r2SCAN run on Cd8Se7S (F-43m) finished: ρ_calc = 5.42 g/cm³, energy relative to the most stable decomposition products = 3 meV atom⁻¹, cohesive energy of the solid = 2.59 eV/atom